Computed values

Y3Ni4Ga2 (C2/m) | DFT (r2SCAN) | reflectance (450 nm) 51 % | reflectance (550 nm) 55 % | reflectance (633 nm) 55 % | reflectance (650 nm) 55 %
SnNi8Mg3 (R3m) | DFT (r2SCAN) | reflectance (450 nm) 49 % | reflectance (550 nm) 65 % | reflectance (633 nm) 67 % | reflectance (650 nm) 67 %